First-principles data

TiWCN in Cm by GGA-PBEsol => density of states within about 0.4 eV of the Fermi level 0.410 states/eV per atom
monoclinic ordered W₀.₅Mo₀.₅N in C2/m, monoclinic, +0.5% strain applied along the [010] axis by GGA-PBE (remark: doubtful: the average over energy may be far from the value at the Fermi level itself, and can even change the other way) => density of states within about 0.4 eV of the Fermi level 0.459 states/eV per atom
monoclinic Ge₄S₅TeSe₂ in Cm, monoclinic, fixed Sn₄S₅TeSe₂ cell by GGA-PBEsol (remark: doubtful) => density of states within about 0.4 eV of the Fermi level 0.317 states/eV per atom
monoclinic TiSnS₄ in Cm, monoclinic, -2% biaxial strain parallel to (100) by PBE+D3(BJ) => density of states within about 0.4 eV of the Fermi level 0.185 states/eV per atom, energy relative to the unstrained cell 7.601 meV/atom, mean in-plane stress, positive in tension -2.904 GPa
orthorhombic W₂TiMoSe₈ in Pmm2, orthorhombic, +2% biaxial strain parallel to (010) by LDA => density of states within about 0.4 eV of the Fermi level 0.321 states/eV per atom
V2Al in P42/mnm by GGA-PBE => density of states within about 0.4 eV of the Fermi level 1.006 states/eV per atom, shear modulus (Hill average) 82.32 GPa, Young's modulus (Hill average) 210.4 GPa, elastic constant C11 268.3 GPa, elastic constant C12 104.0 GPa, elastic constant C13 101.3 GPa
cubic Pd₃Cd₇ in Im-3m, cubic by GGA-PBEsol => density of states within about 0.4 eV of the Fermi level 0.385 states/eV per atom
tetragonal Cs₂HgGeBr₆ in P4/mmm, tetragonal, -1% biaxial strain parallel to (001) by LDA => density of states within about 0.4 eV of the Fermi level 0.073 states/eV per atom